compound & space group & functional & enthalpy of formation [eV atom⁻¹] \\
\hline
rhombohedral KLa3Te4 & R-3m, No. 166 & r2SCAN & -1.8 \\
orthorhombic CsNa2TlSiO4 & Ima2, No. 46 & r2SCAN+rVV10 & -2.1 \\